DFT results

| formula | symmetry | system | method | remark | γ_surf [J/m²] |
|---|---|---|---|---|---|
| Li5Cd2In2Bi5 | C2/m | (100) surface | r2SCAN+rVV10 | - | 0.31 |
| Tl2Se2O7(001) surface | P1 | - | r2SCAN meta-GGA | perhaps lowered by a distortion | 0.16 |
| Cs4Sb2IBrCl10(101) surface | P4mm | - | r2SCAN meta-GGA | - | 0.08 |
| PbGa6ZnAs8(331) surface | F-43m | - | r2SCAN meta-GGA | - | 0.76 |
| MoFe2Ga4 | I4/mmm | (101) surface | r2SCAN meta-GGA | - | 1.41 |
| Al2RhFe(110) surface | Pmmn | - | r2SCAN meta-GGA | - | 1.63 |
| Ta2V4InSn | P4/mmm | (112) surface | r2SCAN meta-GGA | - | 1.83 |
| Ga8Co3Mn(100) surface | P4/mmm | - | r2SCAN meta-GGA | - | 1.23 |
| Cr4NiZnTe8(310) surface | F-43m | - | r2SCAN meta-GGA | - | 0.57 |
| Rb2SCl4 | I4/mmm | (100) surface | r2SCAN+rVV10 | - | 0.22 |
| TcBaO3(100) surface | Pm-3m | - | r2SCAN meta-GGA | - | 1.30 |
| NiHfSi(210) surface | Pnma | ISPIN = 1 | r2SCAN meta-GGA | - | 2.18 |